Cu2HgS2Se2Si in Fmm2 / DFT (r2SCAN) / volumetric mass density 5.751 g/cm^3 / mean distance to the closest neighbouring atom 2.282 Å / a-axis length 7.926 Å / cell parameter along the b axis 7.966 Å / lattice parameter c 10.57 Å / average Hg-site bond length (4 nearest neighbors) 2.642 Å
BeCd2Se3 in P3m1 / DFT-PBEsol / atomic volume 24.2 A^3/atom
Ga2IrRu in P4/mmm / DFT-PBEsol / formation energy per atom -0.41 eV atom⁻¹
Cs3Ag2AuCl6 in C2/m / DFT (LDA) (remark: without LO-TO splitting) / highest optical phonon frequency at Γ 360 cm⁻¹